DFT results

r2SCAN-D4 run on Cu at the Al site of silica chabazite containing 0 Ge finished: CO2 binding energy = 40.5 kJ mol⁻¹, D_calc = 1.63 g/cm^3, pore-limiting diameter (PLD) = 3.2 angstrom